hydroxylated wurtzite ZnO(0001) (5.6 bridging OH/nm²), surface Zn atom (bonded to 4 O, and to Cl of the adsorbate; 1.0 Å below the adsorbate-free surface's top heavy atom) beside the adsorbed product of the step O-H* + MoO2Cl2 → O-MoO2Cl* + HCl, adsorbed at a surface density of 0.92 × 10¹⁴ per cm² by r2SCAN ΔSCF on r2SCAN+rVV10 geometries (remark: its lab check passed, but had no case like this; the slab has an unscreened polarization field; the product may have lower forms) => final-state component of the Zn 2p3/2 CLS (referenced to the substrate line) 0.26 eV